First-principles data

With PBE, we obtain for Ag2InAlO4 in P1 a CBM effective mass of 0.36 mₑ.
Calculations on CsBrF in I4/mmm with PBEsol yield a CBM effective mass of 1.30 mₑ.
Calculations on ordered PbTi0.5Hf0.5O3 in Pmm2 with PBE (remark: doubtful) yield a CBM effective mass of 1.05 mₑ.
With r²SCAN, we obtain for CsSnI2Br in Imma (Imma order) a CBM effective mass of 0.09 mₑ.
With PBE+D3(BJ), we obtain for ordered SnS1.75Se0.25 in Pm (+3% [100] uniaxial strain) a CBM effective mass of 0.37 mₑ.
Calculations on ordered Sn0.75Si0.25O2 in Pmmm (+1% equibiaxial strain in (010)) with PBE yield a CBM effective mass of 0.18 mₑ.
With PBE, we obtain for K2LiBiCl6 in P4/mmm a CBM effective mass of 0.23 mₑ.
Calculations on Pb3ZrTi2O9 in Cmm2 (+6.75% shear strain between [010] and [100]) with PBE+U yield a CBM effective mass of 0.34 mₑ.
With PBE, we obtain for ordered Ba0.8Ca0.2O in I4/mmm (+0.8% equibiaxial strain in (100)) a CBM effective mass of 0.52 mₑ.
Calculations on a sheet of Ga2Sb2S3Te2Se with GLLB-SC (remark: doubtful) yield a CBM effective mass of 0.80 mₑ.
With r²SCAN+D3(BJ), we obtain for Se5S in P1 (+1% [001] uniaxial strain) a CBM effective mass of 0.28 mₑ.
With LDA, we obtain for RbCuTiN2 in P-4m2 a CBM effective mass of 0.43 mₑ.